At the G0W0 from r2SCAN level, Ti2Si [I4/mcm, tetragonal] shows a G0W0 quasiparticle lifetime of electrons 2 eV above the Fermi level of 5.2 fs, a G₀W₀ IMFP for 2 eV electrons of 1.4 nm, a G₀W₀ IMFP for 5 eV electrons of 0.4 nm, a G0W0 hole lifetime at 2 eV of 3.7 fs and an inelastic scattering length of holes at 2 eV in the G0W0 approximation of 1.3 nm.